Computed values

1. monoclinic Ag$_{4}$Cs$_{7}$ in C2/m, spin-orbit: if heavy: linear response in r2SCAN (remark: relaxed again to a volume 9% larger than its try's) electron-phonon mass enhancement parameter λ at the r2SCAN level, after any spin-orbit coupling correction 0.16
2. NiPtO3 in P21/c: DFT-r2SCAN density 9.96 g/cc, formation energy ΔE$_{cp}$ relative to the most competing phases 40 meV per atom, cohesion energy 4.59 eV atom⁻¹
3. FeF4 in Fdd2, temperature: 300: r2SCAN+U (remark: without scattering by spins) lattice thermal conductivity along the most conductive direction at 300 K (BTE, r2SCAN+U) 3.52 W m⁻¹ K⁻¹, orientation-averaged κ$_{ph}$ at 300 K with all elements monoisotopic (Boltzmann transport, r2SCAN with a Hubbard U correction) 2.79 W m⁻¹ K⁻¹, κ$_{L}$ along a at 300 K (BTE, r2SCAN+U) 3.05 W m⁻¹ K⁻¹, lattice thermal conductivity along the b axis at 300 K (BTE, r2SCAN+U) 3.52 W m⁻¹ K⁻¹, r²SCAN+U Boltzmann transport lattice thermal conductivity κ$_{lat}$ along [001] at 300 K 1.79 W m⁻¹ K⁻¹
4. tetragonal BiNb$_{5}$V in P4/nmm: DFT-r2SCAN mean atomic volume 19.4 Å3/atom
5. orthorhombic BiCs$_{2}$Sb in P2$_{1}$2$_{1}$2$_{1}$: G₀W₀@r2SCAN (with r2SCAN's spin-orbit coupling added) calculated smallest direct gap from G0W0 with spin-orbit coupling 1.12 eV, calculated difference between the direct and fundamental band gaps (G0W0+SOC) 0.00 eV
6. monoclinic Al$_{2}$AsBi$_{3}$GaIn in Cm: DFT-r2SCAN mean atomic volume 31.1 Å3/atom
7. trigonal ordered Ge$_{0.5}$Si$_{0.5}$C in P3m1, carriers: holes: PBEsol, with HSE06's band energies ρ$_{acoustic}$/ρ$_{total}$ for holes, to the nearest 5% 40 %, density of states effective mass m*$_{d}$ of holes from HSE06 bands 1.06 m_0
8. orthorhombic As$_{7}$Cs$_{3}$ in Cmc2$_{1}$: DFT-r2SCAN density 3.66 g/cc, formation energy ΔE$_{cp}$ relative to the most competing phases 59 meV per atom, cohesion energy 2.66 eV atom⁻¹
9. orthorhombic B$_{2}$IrRe in Imm2: DFT-r2SCAN formation energy -0.28 eV atom⁻¹
10. spinel CdO$_{4}$Rh$_{2}$: DFT-r2SCAN formation energy -1.05 eV atom⁻¹
11. monoclinic Au$_{2}$O$_{8}$Pd$_{5}$ in C2/m, gap: own, wavelength: 193, period: 100, width: 30, height: 150: r2SCAN with the gap of VASP's r2SCAN, with independent particles real part of the film's complex refractive index at 193 nm 1.85, film extinction coefficient at 193 nm 1.59
12. tetragonal SbTe$_{3}$Y$_{2}$ in P$\bar{4}$m2: r2SCAN+rVV10 shear modulus μ 35 GPa, Young's modulus 90 GPa
13. rhombohedral AgInS$_{2}$ (silver indium sulfide) in R$\bar{3}$m: DFT-r2SCAN formation energy -0.53 eV atom⁻¹
14. MgNi in Fd-3m: DFT-r2SCAN (remark: the magnetic order is undecided) magnetic moment 0.00 μB/atom
15. monoclinic AlB$_{2}$CoO$_{6}$ in P2$_{1}$/c: DFT-r2SCAN formation energy -2.42 eV atom⁻¹
16. KSr2V4Si2N11 in P4bm: DFT-r2SCAN shear modulus μ 57 GPa, Young's modulus 144 GPa